DFT results

hybrid DFT (HSE06) gives the F–H complex (F_{O}–Hᵢ) in B1 MgO (charge +1, spin 1/2, about C3v symmetry, nucleus: Mg with 1 H at 2.00 Å and 6 O at 2.08 to 2.16 Å, 2.0 Å from the atom with the most spin) (remark: this charge is never the stable one; the isotropic part lacks core polarization) a ²⁵Mg A-tensor eigenvalue closest to zero of 3.02 MHz, an intermediate-magnitude principal value of the ²⁵Mg hyperfine tensor of 3.68 MHz and a largest-magnitude principal value of the ²⁵Mg hyperfine tensor of 3.68 MHz.